Task: estimate the r²SCAN result for Na2CaHfTe4 (P2/m, no. 10).
Answer: bulk elastic modulus 31 GPa

Q: What does r²SCAN give for Mg4TiGe3As8 (P-4, no. 81)?
A: The bulk elastic modulus is 59 GPa.